Computed values

At the PBEsol ΔSCF on r2SCAN+rVV10 geometries level, a Mg atom (in C5H5Mg; bonded to 5 C, and to 4 Cu of the surface) of reacted MgCp2 (split into C5H5Mg (on Cu) and C5H5 (on Cu)) on uncovered (100) face of copper (coverage 0.99 per nm²) (remark: its lab check passed, but had no case like this; its calibration, in a metal, may not carry over; other products may be lower) shows a Mg 2p3/2 BE (vs. EF, one-point calibration to experiment) of 49.76 eV.